Calculated properties

Formula; Symmetry; Case; Theory; Calculated smallest direct gap [eV]
NaAgCdSe2 (sodium silver cadmium selenide); P3m1; (11-20) surface, d_slab = 4.3 Å; HSE06; 3.020
ZrS2IBr; P-1; two-dimensional (2D) nanosheet, 2L; HSE06+D3; 2.377